Simulation summary

- CCHCCHO on the (10-11) surface of ruthenium: rev-vdW-DF2 shortest bond from adsorbate C to surface Ru 2.07 Å, shortest bond from adsorbate O to surface Ru 2.08 Å, longest C-C bond length within the adsorbate 1.47 Å, C-H bond length within the adsorbate 1.10 Å, C-O bond length within the adsorbate 1.28 Å